First-principles data

interstitial hydrogen in amorphous indium silicon oxide (In:Si = 5:1) (155-atom sample no. 2, Fermi level at the conduction band minimum, against ½H2) was studied in hybrid DFT (HSE06) (remark: a learned potential made the glass; not checked against measurements), where its lowest defect formation energy over all sites, charge state +1 equals -1.49 eV and its ΔE_f(q = -1) at the lowest-energy site, with q = -1 limited to the hydride equals 0.49 eV.

Within hybrid DFT (HSE06), interstitial hydrogen in amorphous indium titanium oxide (In:Ti = 5:1) (155-atom sample no. 3, Fermi level at the conduction band minimum, against ½H2) (remark: a learned potential made the glass; not checked against measurements) is found to have a lowest defect formation energy over all sites, charge state +1 of -1.05 eV, a ΔE_f(q = -1) at the lowest-energy site, with q = -1 limited to the hydride of 0.78 eV and a most-stable-site formation energy (charge -1, OH plus two adjacent trapped electrons) of -0.06 eV.

Within HISS, interstitial H in amorphous In-Sn-Zn oxide (In:Sn:Zn = 4:1:1) (150-atom sample no. 3, Fermi level at the conduction band minimum, against ½H2) (remark: a learned potential made the glass; not checked against measurements) is found to have a lowest defect formation energy over all sites, charge state +1 of -1.74 eV and a ΔE_f(q = -1) at the lowest-energy site, with q = -1 limited to the hydride of 0.45 eV.

Within HISS, interstitial H in amorphous InGaZnO4 of low density (5.24 g/cm³) (168-atom sample no. 2, Fermi level at the conduction band minimum, against ½H2) (remark: a learned potential made the glass; not checked against measurements) is found to have a lowest defect formation energy over all sites, charge state +1 of -0.46 eV.